Simulation summary

| formula | system | functional | remark | result |
|---|---|---|---|---|
| Pb-substituted In2O3 (Ia-3, 6.25% of the In sublattice, dopant concentration 1.9×10²¹ cm⁻³) | periodic array of neutral dopants, site beside 6 O, at the undoped r2SCAN lattice, site symmetry 2, no spin-orbit coupling | TASK on r2SCAN geometries | not checked against measurements; another form is close in energy, and other methods may prefer it; its carriers are neither clearly free nor bound; the conduction band edge is ill-defined | doping-induced shift of the lowest majority-spin CBM sublevel -0.864 eV; spectral weight carried by the lowest component of the split majority-spin conduction band edge 67 %; doping-induced shift of the second-lowest majority-spin CBM sublevel 1.130 eV; SW of the second-lowest conduction-band-edge sublevel, majority spin 32 % |
| InAlP2 (P-4m2) with C on 3.12% of the In sites (3.4×10²⁰ cm⁻³) | ordered alloy, periodic array of neutral dopants, at the undoped r2SCAN lattice, site symmetry m, no spin-orbit coupling | LAK on r2SCAN geometries | not checked against measurements; another form is close in energy, and other methods may prefer it | dopant-induced shift of the lowest split conduction-band-edge level in the minority spin channel 0.005 eV; spectral weight w of the lowest-lying sublevel of the minority-spin conduction-band edge 50 %; doping-induced conduction-band-edge shift ΔEc for the second-lowest split component (minority spin) 0.111 eV; minority-spin spectral weight of the second-lowest level of the split conduction band edge 30 % |
| GaSb (space group F-43m) doped with 2.7×10²⁰ cm⁻³ Si occupying 1.56% of the Ga sublattice | periodic array of neutral dopants, at the undoped r2SCAN+rVV10 lattice, no spin-orbit coupling | r²SCAN | not checked against measurements | energy shift on doping of the lowest component of the split conduction band minimum -0.091 eV; fraction of conduction-band-edge spectral weight in the lowest of the split levels 77 %; doping-induced shift of the second-lowest level of the split conduction band edge 0.100 eV; CB-edge spectral weight in the 2nd-lowest split level 20 % |
| Se-substituted AlN (P63mc, N-site dopant fraction 2.78%, dopant concentration 1.3×10²¹ cm⁻³) | periodic array of neutral dopants, at the undoped r2SCAN lattice, site symmetry m, no spin-orbit coupling | TASK on r2SCAN geometries | not checked against measurements | doping-induced shift of the lowest majority-spin CBM sublevel -1.783 eV; spectral weight carried by the lowest component of the split majority-spin conduction band edge 12 %; doping-induced shift of the second-lowest majority-spin CBM sublevel 0.037 eV; SW of the second-lowest conduction-band-edge sublevel, majority spin 75 % |
| 2H-WSe2 (P63/mmc) with Te on 6.25% of the Se sites (2.0×10²¹ cm⁻³) | bulk layered crystal, periodic array of neutral dopants, at the undoped r2SCAN+rVV10 lattice, no spin-orbit coupling | TASK on r2SCAN+rVV10 geometries | not checked against measurements | energy shift on doping of the lowest component of the split conduction band minimum -0.049 eV; fraction of conduction-band-edge spectral weight in the lowest of the split levels 83 %; doping-induced shift of the second-lowest level of the split conduction band edge 0.028 eV; CB-edge spectral weight in the 2nd-lowest split level 14 % |
| InSb (F-43m) with B on 3.12% of the In sites (4.5×10²⁰ cm⁻³) | periodic array of neutral dopants, at the undoped r2SCAN+rVV10 lattice, no spin-orbit coupling | LAK on r2SCAN geometries | not checked against measurements | energy shift on doping of the lowest component of the split conduction band minimum -0.180 eV; fraction of conduction-band-edge spectral weight in the lowest of the split levels 86 %; doping-induced shift of the second-lowest level of the split conduction band edge 0.481 eV; CB-edge spectral weight in the 2nd-lowest split level 10 % |